Simulation summary

V_O with 2 added H near the a-La₂O₃/a-SiO₂ interface, 0.5 Å into the amorphous La2O3 from interface 1 by HISS (remark: one site in one model; a metastable level in HSE06; its depth differs with its charge; the same calculation in HSE06 missed its lab check) => transition level above valence band of amorphous La2O3 (+1/0) 2.78 eV
H-decorated O vacancy near the interface of amorphous La₂O₃ on amorphous HfO₂, 0.5 Å into the amorphous HfO2 from interface 1 by HSE06 (remark: one site in one model; a metastable level; the passivant doesn't stay bonded at the defect; includes a wider rearrangement of the stack; this method missed its lab check) => transition level above valence band of amorphous La2O3 (+2/+1) 1.52 eV